Computed values

- Ru(0001) (clean surface), reaction [I]* + HfCp(NMe2)3 → NMe2* + [I]Hf(C5H5)(NMe2)2 (HfCp(NMe2)3 = (cyclopentadienyl)tris(dimethylamido)hafnium) at a full inhibitor layer of iodoethane (bound by EtI → C2H4* + I* + ½ H2; 2.5 per nm²), supercell area 1.57 nm², p$_{gas}$ = 10 Pa: transition-state theory on optB88-vdW//r2SCAN+rVV10 (remark: not checked against measurements; from a constrained structure, not a true saddle; the final products' energy is unknown; with estimated vibrations) log10 of the net rate per site in s⁻¹, ignoring competing reactions (150 °C) -22.2, log10 of the net rate per site in s⁻¹, ignoring competing reactions (250 °C) -19.3, log10 of the net rate per site in s⁻¹, ignoring competing reactions (350 °C) -17.3
- zinc blende GaAs, Rh$_\text{Ga}$ center: G0W0@r2SCAN + r2SCAN relaxation energies (remark: spin-orbit coupling matters here, and is left out; less sure for a partly filled d or f shell; not converged with the cell's size; not checked against measurements) transition level above valence band (+1/0) 0.57 eV, transition level above valence band (0/-1) 0.96 eV
- Ta(CH3O)N adsorbed on N-terminated ε-TaN(10-11): optB88-vdW//rev-vdW-DF2 (remark: the same calculation in rev-vdW-DF2 missed its lab check) formation energy (against Ta(s), CH4(g), H2O(g), NH3(g) and H2(g)) -1.90 eV
- methyl-terminated amorphous SiO$_2$ with residual OH (2.8 Si-CH$_3$ and 1.4 OH per nm²), a model of SiOCH, reaction O-[C4H12NSi]* + Ru(EtCp)(dmpd) → O-Ru(EtCp)* + [C4H12NSi]dmpd (Ru(EtCp)(dmpd) = (2,4-dimethylpentadienyl)(ethylcyclopentadienyl)ruthenium) at a full inhibitor layer of bis(dimethylamino)dimethylsilane (bound by SiMe2(NMe2)2 + H* → SiC4H12N* + C2H7N; 0.7 per nm²), supercell area 1.45 nm², p$_{gas}$ = 10 Pa: transition-state theory on r2SCAN+rVV10 (remark: not checked against measurements; a higher saddle may lie on the way; one patch of a glass that a learned potential made; the slab may have a lower form; with estimated vibrations) log10 of the prefactor of the reaction from the adsorbed state in s⁻¹ (250 °C) 13.7, log10 of the rate constant of the reaction from the adsorbed state in s⁻¹ (250 °C) -17.9
- aqueous-phase reaction between HF and Ta(O)(OH)$_2$(NHTa(O)(OH)$_2$) producing Ta(O)(OH)$_2$(NH$_2$) and Ta(O)F(OH)$_2$, solutes in molecular (undissociated) form, 1 M in pure water, implicit solvation only: LC-ωPBE-D3(BJ)/SMD//B3LYP-D4 (remark: checked against only a few measurements; the continuum hydrates HF too weakly) Gibbs energy of reaction at 25 °C -80.4 kJ/mol
- zirconium-doped wurtzite AlN (12.5% of the cation sites) with 4.17% compensating cation vacancies, unstressed single-domain crystal, disorder represented by a single Al$_{40}$Zr$_6$N$_{48}$ quasirandom cell: hybrid DFT (HSE06) (remark: not checked against measurements) elastic constant C11 336 GPa, elastic constant C12 141 GPa, elastic constant C13 113 GPa, elastic constant C33 264 GPa, elastic constant C44 107 GPa
- single Ag atom on free-standing graphene with a divacancy, 4 rim atoms replaced by N and O in turn, at the highest point of the minimum-energy path through the sheet: r2SCAN+rVV10 deformation energy of the sheet 1.42 eV
- underdense amorphous InGaZnO$_4$ of density 5.24 g/cm³, O atom (neighbours Ga at 1.81 Å (which has 3 O), Zn at 1.94 Å (4 O), Zn at 1.95 Å (4 O); 2.88 Å from the defect) at an O vacancy (charge +1; the missing O was bonded to 2 Ga and 1 Zn; nearest metals Ga at 1.7 Å, Ga at 1.8 Å, Zn at 3.3 Å, Ga at 3.9 Å and In at 3.9 Å): DFT (r2SCAN) (remark: not checked against measurements; a learned potential made the glass; this form is never the stable one in HSE06) isotropic ¹⁷O hyperfine coupling -40.9 MHz, principal ¹⁷O hyperfine value (smallest in size) -30.5 MHz, principal ¹⁷O hyperfine value (middle in size) -30.7 MHz, principal ¹⁷O hyperfine value (largest in size) -61.6 MHz